Q: What does AM05 give for the Co-Zn-Ga-Sn compound Co6ZnGaSn4 [P6/mmm]?
A: The magnetic moment is 0.3 Bohr magnetons per atom.

Q: What does r²SCAN give for MnRh2Al3 [P4/mmm] (+0.75% biaxial strain in the (001) plane)?
A: The magnetic moment is 0.4 Bohr magnetons per atom.

When VMn2Al (Fm-3m) is measured, the saturation moment per atom is 0.455 μB (L2_1).
Task: estimate the SCAN+rVV10 result for the V-Mn-Al compound VMn2Al [Fm-3m] (remark: doubtful).
Answer: magnetic moment 1.0 Bohr magnetons per atom

Task: estimate the r²SCAN+rVV10 result for barium lanthanum ruthenium oxide (Ba2LaRuO6) [P-1] ((100) plane strained biaxially by -0.5%) (remark: not the ground state).
Answer: magnetic moment 0.3 Bohr magnetons per atom

Q: What does optB88-vdW give for manganese rhodium boride (Mn2RhB2) [Cmmm]?
A: The magnetic moment is 1.1 Bohr magnetons per atom.

Q: What does HSE06 give for manganese cadmium selenide (MnCd3Se4) [P-42m]?
A: The magnetic moment is 0.0 Bohr magnetons per atom.

Q: What does r²SCAN give for Fr2MoOBr5 [I4mm] (in the Fr2MoOCl5 lattice)?
A: The magnetic moment is 0.1 Bohr magnetons per atom.

Task: estimate the LDA+U result for VClBr3 [Pmn21] (at 1 GPa).
Answer: magnetic moment 0.2 Bohr magnetons per atom

Q: What does Hartree-Fock give for AgMnInS3 [P1] (-1% biaxial strain in the (001) plane)?
A: The magnetic moment is 0.0 Bohr magnetons per atom.

Q: What does TPSSh give for OsHBr6 [C2/m]?
A: The magnetic moment is 0.0 Bohr magnetons per atom.

In experiments on BiFeO3 (perovskite), the saturation moment per atom is 0.01 μB (in a saturating field, 5 K, weak ferromagnetism of canted antiferromagnet, epitaxial film, SQUID magnetometry).
Q: What does SCAN+rVV10 give for R-phase bismuth iron oxide ((0001) in-plane biaxial strain of -3%, no out-of-plane cell relaxation)?
A: The magnetic moment is 0.0 Bohr magnetons per atom.

Task: estimate the HSE06 result for lithium rhodium oxide (Li3RhO4) [Cmmm] ((010) plane strained biaxially by -1%).
Answer: magnetic moment 0.0 Bohr magnetons per atom

Task: estimate the PBEsol+U result for sodium terbium oxide (NaTbO2) [I41/amd] ((001) plane strained biaxially by -0.5%).
Answer: magnetic moment 1.5 Bohr magnetons per atom

Experiment gives Mn3ZnC (Pm-3m) a saturation moment per atom of 0.942 μB (cubic perovskite, ferromagnetic cubic phase, extrapolated from 231 K).
Q: What does LDA give for manganese zinc carbide (Mn3ZnC) [Pm-3m]?
A: The magnetic moment is 0.8 Bohr magnetons per atom.

Q: What does WC give for strontium manganese iridium arsenide (SrMnIrAs2) [F222]?
A: The magnetic moment is 0.0 Bohr magnetons per atom.

Measurements on MnCo2Ge (L21, Fm-3m) at ambient pressure find a saturation moment per atom of 1.28 μB (spontaneous magnetisation at 4.2 or 5 K).
Q: What does MS2 give for manganese cobalt germanide (MnCo2Ge) [Fm-3m] (under 5 GPa)?
A: The magnetic moment is 1.2 Bohr magnetons per atom.

Task: estimate the PBEsol+SOC result for Mg4Mn4Si3Ge [I4mm] (+1.5% uniaxial strain along [110]) (remark: not the ground state; doubtful: the result may owe much to the strain of another method's geometry).
Answer: magnetic moment 0.7 Bohr magnetons per atom

Task: estimate the PBEsol+SOC result for ScMnAsO [P4/nmm].
Answer: magnetic moment 0.4 Bohr magnetons per atom

Q: What does HSE06 give for Rb2VI3F [Immm] (in the K2VI3F lattice)?
A: The magnetic moment is 0.4 Bohr magnetons per atom.

Task: estimate the PBEsol result for the Fe-Al compound Fe4Al3 [I4/mmm] (+4.5% uniaxial deformation along [001], cell otherwise fixed).
Answer: magnetic moment 1.1 Bohr magnetons per atom

Task: estimate the PBEsol result for cobalt bismuth oxide (CoBi2O6) [P-31m] (remark: doubtful: two programs disagree under PBEsol).
Answer: magnetic moment 0.3 Bohr magnetons per atom

Task: estimate the r²SCAN+rVV10 result for sodium manganese tin sulfide (Na2MnSnS4) [I-4] ((001) in-plane biaxial strain of +3%, no out-of-plane cell relaxation) (remark: doubtful: it relaxed to a cell whose proportions differ from the given one's by over 8%).
Answer: magnetic moment 0.0 Bohr magnetons per atom

Task: estimate the HSE06 result for Fe3Cu3Sb2As [P-6] (remark: not the ground state).
Answer: magnetic moment 1.1 Bohr magnetons per atom

Experiment gives unstrained TiCo2Ge (L2_1, Fm-3m) a saturation moment per atom of 0.485 μB.
Task: estimate the r²SCAN result for TiCo2Ge [Fm-3m] (-1% biaxial strain in the (110) plane).
Answer: magnetic moment 0.5 Bohr magnetons per atom

Task: estimate the PBEsol result for the Co-Pt-Ni compound Co2PtNi2 [C2/m].
Answer: magnetic moment 1.0 Bohr magnetons per atom

Q: What does HSE06 give for Ir2Ni [P-3m1] (-1% uniaxial strain along [11-20])?
A: The magnetic moment is 0.4 Bohr magnetons per atom.

Q: What does AM05 give for the Co-Rh-Ni compound CoRh2Ni [I-4m2] (in the CoRh2Pt lattice)?
A: The magnetic moment is 0.9 Bohr magnetons per atom.

Q: What does rev-vdW-DF2+U+SOC give for CoGa2Se4 [I-42m] (+1.5% biaxial strain in the (001) plane)?
A: The magnetic moment is 0.0 Bohr magnetons per atom.

Task: estimate the WC result for titanium bismuth sulfide (TiBiS2) [P-6m2].
Answer: magnetic moment 0.0 Bohr magnetons per atom

Q: What does PBEsol+SOC give for the Y-Ti-In-Ga compound YTiInGa [F-43m] (in the YScInGa lattice)?
A: The magnetic moment is 0.3 Bohr magnetons per atom.

Task: estimate the r²SCAN result for Mn2Co3In [Cmmm].
Answer: magnetic moment 1.8 Bohr magnetons per atom

Q: What does PBEsol give for europium vanadium nickel arsenide (EuVNiAs2) [I-4m2]?
A: The magnetic moment is 1.6 Bohr magnetons per atom.